Computed values

LiMn3CuP3 (space group Pmn21) was studied in r²SCAN, where its volume equals 16.6 Å³/atom. Within r2SCAN+rVV10, EuBeSiS4 (space group No. 23) is found to have a volume of 20.8 Å³/atom. Within PBE, ScHfPt6 (space group No. 194) is found to have a density of 17.75 g/cm³, an energy above competing phases of 14 meV/atom, a cohesive energy of 6.52 eV/atom and a states at Fermi level of 0.67 per eV per atom. Within r2SCANh, RbOsCl6 (space group No. 148) is found to have a volume of 27.4 Å³/atom. Within r2SCAN+rVV10, CuCrO4 (space group No. 63) is found to have a formation energy of -1.47 eV/atom. Within HSEsol, Fr2TlScCl6 (space group No. 14) is found to have a volume of 33.2 Å³/atom. Within r²SCAN, Lu2MnFeO6 (space group No. 14) is found to have a formation energy of -2.88 eV/atom. PtXeF6 (space group P-1) was studied in r2SCAN+D4, where its lattice energy equals 157.2 kJ/mol. Within r²SCAN, cubic KBH4 (space group No. 216) is found to have an electronic permittivity by r2SCAN of 2.27. Within r2SCAN+rVV10, BiHfTaS6 (space group R3) is found to have a theoretical excess of a free layer's least direct gap over its band gap of 0.12 eV, a depth of a free layer's highest filled level below the vacuum's of 6.60 eV, a step in the vacuum level across a free layer of 0.00 eV, a theoretical excess of a free layer's band gap over the crystal's of 0.33 eV and a net moment of a free layer of 0 μB per nm². RbGeF3 (space group R3m) was studied in PBE, where its density equals 3.39 g/cm³ and its cohesive energy equals 4.02 eV/atom. γ-PdCl2 was studied in HSE06+D3, where its net magnetic moment equals 0.00 μB/atom. Within r2SCAN+rVV10, PtRuF6 (space group No. 148) is found to have a density of 6.71 g/cm³, an energy above competing phases of 91 meV/atom and a cohesive energy of 3.86 eV/atom. SO3I2Cl (space group No. 12) was studied in HSE06+D3, where its theoretical least direct gap equals 1.22 eV, its density equals 3.91 g/cm³ and its energy above competing phases equals 49 meV/atom. NaMoSbO6 (space group P3) was studied in the learned potential PET-MAD, at its own relaxed structure and not DFT's, where its volume, as a learned potential alone relaxes it equals 13.31 Å³ per atom, its formation energy, as a learned potential alone relaxes it equals -1.800 eV per atom and its energy above rivals, as a learned potential alone relaxes it equals 104 meV per atom. Within HSE06, Tl2HfF6 (space group No. 15) is found to have a theoretical least direct gap of 4.84 eV. Within HSEsol, BaMg4GeSb2 (space group No. 160) is found to have a net magnetic moment of 0.00 μB/atom. NiFe3O6 (space group No. 4) was studied in r2SCAN+U, where its volume equals 10.0 Å³/atom. Within r²SCAN, Ce3SiCl3 (space group No. 221) is found to have a formation energy of -1.85 eV/atom. Ta3WMoC4 (space group R3m) was studied in r²SCAN, where its shear modulus equals 177.1 GPa and its Young's modulus equals 450 GPa. Ca2NpF8 (space group No. 139) was studied in r²SCAN, where its volume equals 14.9 Å³/atom. double perovskite Ca2FeReO6 was studied in r2SCAN+U, where its theoretical least direct gap equals 0.20 eV. Experimentally, it has a band gap of 0.05 eV (monoclinic double perovskite, approximate, below 150 K, photoelectron spectroscopy). GdAs (space group Fm-3m) was studied in r²SCAN, where its density equals 7.56 g/cm³, its energy above competing phases equals -378 meV/atom, its cohesive energy equals 5.19 eV/atom and its states at Fermi level equals 0.08 per eV per atom. Zr2CuAs2 (space group No. 194) was studied in PBEsol, where its net magnetic moment equals 0.00 μB/atom. Within PBEsol, Cu2VO3(PO4) (space group No. 8) is found to have a theoretical least direct gap of 0.57 eV. Within vdW-DF3-opt2, La5Te4Br2 (space group No. 166) is found to have a density of 6.15 g/cm³, an energy above competing phases of 22 meV/atom and a states at Fermi level of 0.72 per eV per atom. AlCrO2(OH)2 (space group No. 7) was studied in PBE, where its formation energy equals -1.94 eV/atom. Ag2NiO2 (space group No. 12) was studied in r²SCAN (remark: the magnetic order is undecided), where its largest atomic moment equals 0.89 μB, its magnetisation equals 0.00 T, its size of the spin polarisation at Fermi level equals 0.0 % and its lead of parallel spins over the best other order equals 0.0 meV per magnetic atom. Within r²SCAN, LaCuBiSb (space group No. 129) is found to have a bulk modulus of 65 GPa. YPt4Al (space group Pmma) was studied in r²SCAN, where its density equals 14.16 g/cm³, its energy above competing phases equals 23 meV/atom, its cohesive energy equals 6.16 eV/atom and its states at Fermi level equals 0.28 per eV per atom. Within derived from diffusion Monte Carlo on cohesion (with LDA's fixed nodes, against r2SCAN+rVV10), SbSeI (space group No. 156) is found to have a lowering of the cohesive energy by diffusion Monte Carlo of 0.23 eV per atom. Within HSE06, Na2LiBO3 (space group No. 11) is found to have a theoretical least direct gap of 5.50 eV.